Simulation summary

HSE06 hybrid DFT run on monoclinic diarsenic triselenide in No. 14, point defect Ba_As, 4e Wyckoff site, 3 Se neighbours, mean distance 2.42 Å finished: d_NN(Ba–Se) at q = +1 = 3.17 Å, off-center displacement of Ba (charge state +1) = 1.05 Å, d_NN(Ba–Se) at q = -1 = 3.10 Å, off-center displacement of Ba (charge state -1) = 0.83 Å
r²SCAN+rVV10//rev-vdW-DF2 run on decomposition of CoH(PF3)4* to CoH(PF3)3* + PF3* on N(CH3)2-covered Co/Si-terminated CoSi(100) at 2.6 N(CH3)2/nm², A = 1.56 nm² (remark: the same calculation in rev-vdW-DF2 missed its lab check on clean surfaces' barriers; the energy of spin polarization is rev-vdW-DF2's; only an estimate, as no saddle converged; the slab's lower magnetic state isn't used; the clean surface's value is doubtful) finished: E_TS(covered) − E_TS(clean), both relative to the gas phase = 0.71 eV